Calculated properties

1. Mn2Al9 in Amm2: r²SCAN atomic volume 14.9 Å3/atom
2. Be₂Al₆O₁₁ in #4: r²SCAN atomic volume 8.3 Å3/atom
3. Mn3Ni2N in P4132: r²SCAN atomic volume 11.0 Å3/atom
4. GeV₂O₆ in #136: r²SCAN atomic volume 9.6 Å3/atom
5. La₂PtSe in #63: r²SCAN atomic volume 27.2 Å3/atom
6. BiAl₃O₆ in #12: r2SCAN+rVV10 atomic volume 11.7 Å3/atom
7. ScNbSe₄ in #1: r2SCAN+rVV10 atomic volume 24.4 Å3/atom
8. TbTiVN₄ in #33: r²SCAN atomic volume 13.3 Å3/atom